At the PBEsol+D3(BJ) level, the (100) surface of SnSiO4 in P-421m (6.8 Å film) (remark: doubtful: it includes the strain energy of another functional's geometry) shows a surface energy γ of 1.52 J m-2.
According to SevenNet-0 (machine-learned potential), the (010) surface of Fe3Co in Cmmm (4.0 Å film) has a surface energy γ of 1.59 J m-2.
According to DFT-r2SCAN, the (001) surface of B20 CoGe in P213 (9.3 Å film) has a surface energy γ of 1.41 J m-2.
According to AM05, the (100) surface of CuNbO<sub>3</sub> in C2/m (5.1 Å thick film) has a surface energy γ of 0.28 J m-2.
At the EAM (force field) level, the (010) surface of W3Re in Immm (6.6 Å film) shows a surface energy γ of 2.29 J m-2.
According to DFT-PBEsol, the (100) surface of AgAl<sub>3</sub> in C2/m (9.6 Å thick film) (remark: doubtful: it includes the strain energy of another functional's geometry) has a surface energy γ of 0.81 J m-2.
At the DFT-PBE level, the (010) surface of MnFe<sub>2</sub>Co in Imm2 (6.0 Å thick film) shows a surface energy γ of 2.45 J m-2.
According to EAM (force field), the (100) surface of CoNiAl<sub>2</sub> in P2<sub>1</sub> (4.6 Å thick film) has a surface energy γ of 2.56 J m-2.
According to PW91, the (100) surface of hafnium(IV) oxide (HfO<sub>2</sub>) in P4<sub>2</sub>/nmc (3.6 Å thick film) (remark: doubtful: it includes the strain energy of another functional's geometry) has a surface energy γ of 0.98 J m-2.
At the DFT-PBEsol level, the (100) surface of HfGeO4 in I-4m2 (7.7 Å film) shows a surface energy γ of 0.97 J m-2.
According to MACE-MPA-0 (machine-learned potential), the (001) surface of TiGeSi in C2/c (6.5 Å thick film) has a surface energy γ of 1.48 J m-2.
At the DFT-PBEsol level, the (100) surface of NaSn<sub>2</sub> in Fmmm (4.7 Å thick film) shows a surface energy γ of 0.33 J m-2.
According to CHGNet 0.3.0 (machine-learned potential), the (100) surface of TiRuO<sub>4</sub> in Cmmm (9.7 Å thick film) has a surface energy γ of 0.63 J m-2.
According to DFT-PBE, the (11-20) surface of TiMoN<sub>2</sub> in P-6m2 (5.7 Å thick film) (remark: doubtful: it includes the strain energy of another functional's geometry) has a surface energy γ of 2.61 J m-2.
At the PET-OMat-S (machine-learned potential) level, the (110) surface of chalcopyrite-type NaPN<sub>2</sub> (10.5 Å thick film) shows a surface energy γ of 1.38 J m-2.
At the MEAM (force field) level, the (10-10) surface of CoFe in R-3m (3.6 Å thick film) shows a surface energy γ of 2.27 J m-2.
According to DFT-PBEsol, the (10-10) surface of PdNi in R-3m (4.6 Å thick film) has a surface energy γ of 2.03 J m-2.
According to DFT (LDA), the (110) surface of antifluorite disodium telluride (10.2 Å thick film) has a surface energy γ of 0.37 J m-2.
According to PET-OMAD-S (machine-learned potential), the (10-10) surface of ScCuSi in P-62m (11.0 Å thick film) has a surface energy γ of 1.94 J m-2.
At the optB86b-vdW level, the (001) surface of cubic palladium diselenide (12.5 Å thick film) (remark: doubtful: it includes the strain energy of another functional's geometry) shows a surface energy γ of 0.55 J m-2.
According to DFT-r2SCAN, the (10-10) surface of ThRh<sub>2</sub> in P6<sub>3</sub>/mmc (12.1 Å thick film) has a surface energy γ of 1.63 J m-2.
According to CHGNet 0.3.0 (machine-learned potential), the (11-20) surface of Si<sub>2</sub>CGe in R3m (5.0 Å thick film) has a surface energy γ of 0.78 J m-2.
According to SCAN, the (11-20) surface of ordered Ga<sub>0.5</sub>Al<sub>0.5</sub>N in P3m1 (9.4 Å thick film) (remark: doubtful: it includes the strain energy of another functional's geometry) has a surface energy γ of 2.29 J m-2.
According to MACE-MPA-0+D3(BJ) (machine-learned potential), the (0001) surface of alpha-quartz SiO2 in P3221 (5.5 Å film) has a surface energy γ of 2.41 J m-2. In the lab, SiO2 (quartz, P3121) shows a mean surface energy of 0.78 J/m² (powder).